Task: estimate the LAK result for neutral interstitial H (H_i) in hcp copper (36-atom simulation cell, with respect to the elemental phases) (remark: doubtful: it includes the strain energy of another functional's geometry).
Answer: ΔEf 0.6 eV

Task: estimate the r2SCAN+rVV10 result for a sheet of LuOBiS2 [P4/nmm] (2 layers).
Answer: electron affinity (EA) 4.2 eV